[DFT (LDA)] Y2PtTe, (11-20) film, about 10 Å thick (on the ordered crystal's own axes), with Sn for the outermost Pt: work function Φ = 3.7 eV
[DFT-r2SCAN] ordered In0.375Ga0.375Al0.25As (space group R3m), neutral vacant arsenic site (Va_As) (site 4 of 8), 64-atom cell (remark: doubtful): total spin magnetic moment of the cell = 0.333 Bohr magnetons, largest on-site spin moment = 0.053 Bohr magnetons
[DFT-HSE06] NbRhSb (space group F-43m), (110) surface, 8.7 Å film: theoretical E_gap = 0.4 eV
[rev-vdW-DF2] SnGe4Si7 (space group Cm), germanium-site indium (In_Ge) (site 3 of 4), 1 in 12: theoretical gap between the highest occupied and lowest unoccupied levels = 0.000 eV
[WC] NaFeGe2O6 (space group C2/c), (001) face, 7.9 Å film (remark: not the ground state): largest on-site spin moment = 3.961 Bohr magnetons
[DFT-HSE06] BaTiF5 (space group C2/c): theoretical maximum bandgap in the neighbourhood of the Fermi energy = 4.520 eV, theoretical gap between the highest occupied and lowest unoccupied levels = 3.245 eV, largest on-site spin moment = 0.909 Bohr magnetons
[DFT-HSE06] V11Ir (space group Immm), (001) face, 18.7 Å film: theoretical E_gap = 0.0 eV
[rev-vdW-DF2] Ti2Co3Ni (space group R-3m), titanium-site hafnium (Hf_Ti), 1 in 8 (remark: doubtful: it includes the strain energy of another functional's geometry): energy of substitution = 0.2 eV
[DD-PBE0] RbTe (space group Pbam), neutral native tellurium interstitial (Te_i), 32-atom cell: theoretical maximum bandgap in the neighbourhood of the Fermi energy = 1.925 eV, theoretical gap between the highest occupied and lowest unoccupied levels = 1.925 eV
[DFT-r2SCAN] Mn2Ta2O7 (space group C2/m), (010) surface, 8.9 Å film (remark: not the ground state): E_vac − E_VBM = 5.5 eV
[DFT-PBEsol] L12 CoPt3, cobalt-site titanium (Ti_Co), 11.1% Ti: cell parameter a = 3.839 angstrom, average nearest-neighbor distance at the 12-coordinate dopant site = 2.720 angstrom, atomic volume change ΔΩ/Ω_0 = 0.664 %
[DFT-r2SCAN] Ti12ZnGa3 (space group P4/mmm): mean density of states in a window of roughly ±0.4 eV centred on E_F = 1.067 states/eV per atom
[r²SCAN-L] Nb6Mo5Ge (space group C2/m), molybdenum-site tungsten (W_Mo) (site 3 of 3), 1 in 10: mean density of states in a window of roughly ±0.4 eV centred on E_F = 0.631 states/eV per atom
[DFT-r2SCAN] Mg4CuPt23Ga4 (space group I4/mmm): cell parameter a = 7.847 angstrom, lattice parameter c = 15.55 angstrom
[DFT-r2SCAN] Co2Sb3 (space group R-3c), (10-11) face, 7.9 Å film: theoretical E_gap = 0.0 eV
[PET-MAD-S 1.6 (machine-learned potential)] BeZnTe2 (space group Pmn21): B_0 = 50 GPa
[DFT-PBEsol] Au5In2 (space group C2/c), (001) surface, 11.3 Å film: theoretical E_gap = 0.0 eV
[r²SCAN+SOC] Pt3Pd7 (space group C2/m), (100) surface, 13.7 Å film (remark: doubtful: it includes the strain energy of another functional's geometry): surface formation energy = 2.0 J m⁻²
[DFT-PBEsol] PdNi2Sn4 (space group R-3m), neutral vacant tin site (Va_Sn) (10-fold site), 28-atom cell: mean density of states in a window of roughly ±0.4 eV centred on E_F = 0.410 states/eV per atom
[DFT-PBEsol] MnFe4PdNi4 (space group P4mm): enthalpy of formation = 0.0 eV/atom
[PET-OMAD-S+D3(BJ) (machine-learned potential)] In3Ga3SeTe5 (space group Cm), gallium-site aluminum (Al_Ga) (site 2 of 3), 1 in 9: energy of substitution = -0.1 eV
[DFT-r2SCAN] Mn5Si3-type Zr5Si3, zirconium-site calcium (Ca_Zr) (8-fold site), 10% Ca: cell parameter a = 8.011 angstrom, lattice parameter c = 5.664 angstrom, average nearest-neighbor distance at the 8-coordinate dopant site = 2.882 angstrom, atomic volume change ΔΩ/Ω_0 = 2.054 %
[r²SCAN+rVV10] Mo3ReS4Se4 (space group Imm2), neutral rhenium-on-selenium antisite (next to 3 Mo), 24-atom supercell, referenced to the pure elements: E_f = 6.3 eV
[DFT-r2SCAN] HfTa2Nb2C5 (space group C2/m), neutral native carbon interstitial (C_i), 30-atom cell: largest host-atom relaxation distance = 0.354 angstrom
[DFT-r2SCAN] YMn2Al2C (space group P4/mmm): mean density of states in a window of roughly ±0.4 eV centred on E_F = 0.422 states/eV per atom, spin polarization near the Fermi level = -13.61 %, largest on-site spin moment = 1.507 Bohr magnetons
[DFT-HSE06] Hf3SnSe6Te2, tellurium-site arsenic (As_Te) (next to 3 Hf) in a sheet, 1 in 6: mean density of states in a window of roughly ±0.4 eV centred on E_F = 0.139 states/eV per atom
[SevenNet-l3i5 (machine-learned potential)] FeIr2 (space group P21/m), neutral vacant iridium site (Va_Ir) (next to 6 Fe and 6 Ir), 24-atom cell, Ir-rich (remark: doubtful: it relaxed to a cell whose proportions differ from the given one's by over 8%): E_f = 2.2 eV
[r²SCAN+SOC] LuRhSn (space group P31m), Ag substituting for Rh (next to 6 Lu and 3 Sn), 1 in 9 (remark: doubtful: it includes the strain energy of another functional's geometry): energy of substitution = 0.9 eV
[AM05] NiCu8 (space group I4/mmm), (001) face, 7.1 Å film (remark: doubtful: it includes the strain energy of another functional's geometry): surface formation energy = 2.2 J m⁻²
[DFT-r2SCAN] Cs2Cu2ZrTe4 (space group C222), Hf substituting for Zr, 1 in 4: energy of substitution = 0.2 eV
[DFT-HSE06] ordered Cd0.625Zn0.375Se (space group P3m1): cell parameter a = 4.218 angstrom, lattice parameter c = 27.80 angstrom
[r²SCAN+SOC] SrPtZn (space group Pnma), (010) face, 8.9 Å film: work function Φ = 3.1 eV